r²SCAN+rVV10 gives a free-standing (111) film of 5 cation layers cut from non-polar orthorhombic (Pbcn) HfO2 (indexed on a 4.9 × 5.7 × 5.2 Å cell, with 4 H2O taken up on each face per 48 Å² cell) (remark: not checked against measurements; some molecules are loosely bound and turn easily; sensitive to the arrangement of H) an average Bader charge on the cations of cation plane 1, counting from the surface of higher vacuum energy of 2.67 e, an average Bader charge on the cations of cation plane 2, counting from the surface of higher vacuum energy of 2.67 e, an average Bader charge on the cations of cation plane 3, counting from the surface of higher vacuum energy of 2.67 e, an average Bader charge on the cations of cation plane 4, counting from the surface of higher vacuum energy of 2.67 e and an average Bader charge on the cations of cation plane 5, counting from the surface of higher vacuum energy of 2.67 e.

r²SCAN+rVV10 predicts that a substrate-free ZrO₂ film 5 cation layers thick, cut parallel to the (111) plane of the monoclinic P21/c crystal (clean slab) (remark: not checked against measurements) has a mean cation Bader charge QB in cation layer 1 from the surface, averaged over the upper and lower faces of 2.63 e, a mean cation Bader charge QB in cation layer 2 from the surface, averaged over the upper and lower faces of 2.67 e and a mean cation Bader charge QB in cation layer 3 from the surface, averaged over the upper and lower faces of 2.67 e.

r²SCAN+rVV10 gives a freestanding (011)-oriented Hf₀.₅Zr₀.₅O₂ thin film 8 cation layers thick, cut from the ferroelectric orthorhombic Pca2_1 phase (polar axis c, Hf and Zr in alternate planes, at +1.5% biaxial strain, bare, faces named by its polarization as cut) (remark: not checked against measurements; the film left that phase as it relaxed, and what it became depends on the search) a cation Bader charge averaged over cation layer 1 (layer 1 at the positive polar face) of 2.61 e, a cation Bader charge averaged over cation layer 2 (layer 1 at the positive polar face) of 2.64 e, a cation Bader charge averaged over cation layer 3 (layer 1 at the positive polar face) of 2.65 e, a cation Bader charge averaged over cation layer 4 (layer 1 at the positive polar face) of 2.66 e, a cation Bader charge averaged over cation layer 5 (layer 1 at the positive polar face) of 2.66 e and a cation Bader charge averaged over cation layer 6 (layer 1 at the positive polar face) of 2.65 e.

r²SCAN+rVV10 predicts that a free-standing (101) film of 4 cation layers cut from rutile (P42/mnm) TiO2 (bare) (remark: not checked against measurements) has a mean cation Bader charge QB in cation layer 1 from the surface, averaged over the upper and lower faces of 2.29 e and a mean cation Bader charge QB in cation layer 2 from the surface, averaged over the upper and lower faces of 2.35 e.